non-crystalline InGaZnO4 formed by cooling at 3 kelvin per picosecond, O atom (bonded to 1 In and 2 Ga; to 2 In and 2 Ga without the defect; 3.16 Å from the defect) at an O vacancy holding two H (charge 0; as two H on metals; the missing O was bonded to 3 Ga; nearest metals Ga at 1.6 Å, Ga at 2.1 Å, Ga at 2.8 Å, Ga at 2.9 Å and Zn at 3.3 Å) / DFT (r2SCAN) (remark: such values missed their lab check; a learned potential made the glass; includes a lasting rearrangement of the glass) / quadrupole coupling C_Q of ¹⁷O: 3.68 MHz / field-gradient asymmetry η: 0.46